First-principles data

1. Ni15ZnGe4 [P4/mmm]: DFT-r2SCAN nearest-neighbour bond length d(Ni–Ge) 2.47 Å, shortest Ni–Ni bond length 2.48 Å, nearest-neighbour bond length d(Ni–Zn) 2.50 Å